At the WC level, ZrTaCo4 (space group F-43m) (remark: doubtful: the average over energy may be far from the value at the Fermi level itself, and can even change the other way) shows a density of states within about 0.4 eV of the Fermi level of 1.328 states/eV per atom.
At the PBEsol level, niobium replacing tantalum in TaCo2Cu (space group Fm-3m, cubic) (sublattice concentration 1/8) shows a density of states within about 0.4 eV of the Fermi level of 0.540 states/eV per atom.